DFT results

According to transition-state theory on r2SCAN+rVV10 (no better than guessing on published processes), the initial uptake of bis(acetylacetonato)dioxomolybdenum with no inhibitor on Si(100)-(2×1), with one H on each dimer atom versus amorphous Si3N4 with 4.3 NH2 and 4.3 NH per nm² (p_precursor = 10 Pa) (remark: this method missed its lab check on sticking probabilities; first steps on ideal surfaces, not a film's selectivity; one patch of a glass that a learned potential made; the slab has a lower form; this approach missed its lab check on selectivity; uptake on Si3N4 may be too low) has a log10 of the uptake rate on hydrogen-terminated silicon relative to Si₃N₄ at 150 °C of -4.2 and a log10 of the uptake rate on hydrogen-terminated silicon relative to Si₃N₄ at 250 °C of -3.4.